First-principles data

At the DFT (r2SCAN) level, RhNb₄Ta₃ in P4/mmm, #123 shows an absorption of a small sphere in water (400 to 700 nm) of 15 μm²/μm³ and an absorption of a small sphere in water (700 to 1350 nm) of 3.1 μm²/μm³.
According to hybrid DFT (HSE06), MoCoGa in F-43m has a theoretical band gap of 0.3 eV.
At the r2SCAN+rVV10 level, InKFr₂Br₆ in Fm3̄m, #225 shows a highest NQR line (Br) of 86.8 MHz.
According to DFT (r2SCAN), Ti₃O₈Se in P1, #1 has a mean Bader charge (Ti) of 2.33 e, a mean Bader charge (Se) of 2.11 e and a mean Bader charge (O) of -1.14 e.
According to DFT (r2SCAN), GaPtCaSr in Amm2, #38 has an interband ε2 (0.5 eV) of 43, an interband ε2 (0.75 eV) of 38, an interband ε2 (1 eV) of 22, an interband ε2 (1.25 eV) of 14, an interband ε2 (1.5 eV) of 13 and an interband ε2 (2 eV) of 9.6.
At the r2SCAN+U level, TaCrCa₂O₆ in I4/m, #87 shows a mean spins with what they induce (Cr) of 3 μB.
According to DFT (r2SCAN), ZnPd₇Ca₂P₃ in I4̄m2, #119 has a states at the Fermi level of 0.32 per eV per atom.
According to DFT (r2SCAN), Ag4AuZn3 in Pmm2 has an interband ε2 (3 eV) of 7.6 and an interband ε2 (5 eV) of 3.6.
At the DFT (r2SCAN) level, Ir₄MgBa₂Ge₄ in Cmcm, #63 shows a shear modulus of 49.6 GPa, a Young's modulus of 130 GPa, a Poisson ratio of 0.31, a density of 9.80 g/cm³, a hydrostatic bulk modulus of 110 GPa and a universal anisotropy index of 0.40.
At the DFT (r2SCAN) level, GaNiCoSc₂ in Imm2, #44 shows a quadrupole coupling size (Co) of 39.7 MHz, a highest NQR line (Co) of 8.16 MHz, a field gradient Vzz (Ni) of 5.96 ×10²¹ V/m², a field gradient's asymmetry (Ni) of 0.42, a quadrupole coupling size (Ni) of 23.4 MHz and a highest NQR line (Ni) of 12.0 MHz.
At the r2SCAN+rVV10 level, Cs3Cd2Br5Cl2 in I4/mmm shows an electrons per atom (filled shells, Cs 5p) of 6.0, a band centre from the valence band top (filled shells, Cs 5p) of -6.55 eV, an electrons per atom (filled shells, Cd 4d) of 10, a band centre from the valence band top (filled shells, Cd 4d) of -7.13 eV, an electrons per atom (filled shells, Br 4p) of 5.7 and a band centre from the valence band top (filled shells, Br 4p) of -1.14 eV.
According to r2SCAN+rVV10, CdFrP in P4/nmm, #129 has a volume of 30 Å³/atom.
At the DFT (r2SCAN) level, Au₄Fe in I4/mmm, #139 shows a mean interband ε2 from 800 to 2500 nm of 27.
According to DFT (r2SCAN), LiB₅O₉H₂ in P2₁/c, #14 has an elastic constant (C46) of 4.9 GPa.
According to DFT (r2SCAN), Pt₇Sr₂BaB₂ in R3̄m, #166 has a states at Fermi level with spin-orbit coupling of 0.22 per eV per atom.
According to r2SCAN+U, CoCrB₂O₆ in R3̄, #148 has an energy above hull of 30 meV/atom and a density of 4.57 g/cm³.